DFT results

an antiparallel bilayer of PtS2 in AbC CbA stacking, under a vertical pressure of 1 GPa, sites lettered from the bottom, anions in capitals / DFT-LDA (remark: not checked against measurements) / enthalpy relative to the AbC AcB stacking configuration 176.53 meV per unit cell / interlayer distance between facing atomic planes 3.452 Å